Calculated properties

amorphous InGaZnO_x (In/Ga/Zn molar ratio 4/1/1), hydroxyl's O at interstitial H (charge +1) by r2SCAN with a full core hole (remark: such values missed their lab check; a learned potential made the glass; some sites aren't minima in HSE06; some sites include a lasting rearrangement of the glass) => O K-edge absorption centroid shift relative to the same atom without the defect, averaged over 30 sites 1.00 eV, defect-induced shift of the O K-edge XAS centroid for the same atom (lowest of 30 sites) 0.62 eV, first-moment (centroid) shift ΔE of the O K-edge absorption versus the same atom in the defect-free host, highest of 30 sites 1.31 eV, 1σ spread in the O K-edge centroid shift across 30 sites 0.20 eV, ΔE_centroid(O K-edge), defect minus pristine at the same atom, mean of 4 sites bonded to 2 In 1.02 eV, ⟨ΔE_centroid⟩ (O K-edge XAS, same atom with defect minus without, mean over the 4 sites bonded to 2 In and 1 Ga) 1.07 eV
InGaZnO4 in the amorphous phase, hydroxyl's O at interstitial H (charge +1) by r2SCAN with a full core hole (remark: such values missed their lab check; a learned potential made the glass; some sites aren't minima in HSE06; some sites include a lasting rearrangement of the glass) => ⟨ΔE_centroid⟩ (O K-edge XAS, same atom with defect minus without, mean over the 12 sites bonded to 1 In and 2 Zn) 0.90 eV
amorphous In2O3, hydroxyl's O at interstitial H (charge +1) by r2SCAN with a full core hole (remark: such values missed their lab check; a learned potential made the glass; some sites aren't minima in HSE06; some sites include a lasting rearrangement of the glass) => O K-edge absorption centroid shift relative to the same atom without the defect, averaged over 29 sites 1.05 eV, defect-induced shift of the O K-edge XAS centroid for the same atom (lowest of 29 sites) 0.60 eV, first-moment (centroid) shift ΔE of the O K-edge absorption versus the same atom in the defect-free host, highest of 29 sites 1.81 eV, 1σ spread in the O K-edge centroid shift across 29 sites 0.25 eV, ΔE_centroid(O K-edge), defect minus pristine at the same atom, mean of 6 sites bonded to 2 In 1.13 eV, ΔE_centroid(O K-edge), defect minus pristine at the same atom, mean of 22 sites bonded to 3 In 1.03 eV
amorphous InGaZnO_x (In/Ga/Zn molar ratio 3/1/2), O atom (of those within 4 Å) whose 1s level changes most at an O vacancy (charge 0) by r2SCAN with half a core hole (remark: such values missed their lab check; a learned potential made the glass; some sites may ionize in a larger cell; some sites include a lasting rearrangement of the glass) => O K-edge absorption centroid shift relative to the same atom without the defect, averaged over 24 sites -0.14 eV, defect-induced shift of the O K-edge XAS centroid for the same atom (lowest of 24 sites) -0.55 eV, first-moment (centroid) shift ΔE of the O K-edge absorption versus the same atom in the defect-free host, highest of 24 sites 0.25 eV, 1σ spread in the O K-edge centroid shift across 24 sites 0.22 eV, ⟨ΔE_centroid⟩ (O K-edge XAS, same atom with defect minus without, mean over the 5 sites bonded to 3 In and 1 Zn) -0.06 eV, O K-edge XANES centre-of-gravity shift relative to the defect-free host at the same atom, averaged over the 5 sites coordinated by 1 In, 1 Ga and 2 Zn -0.16 eV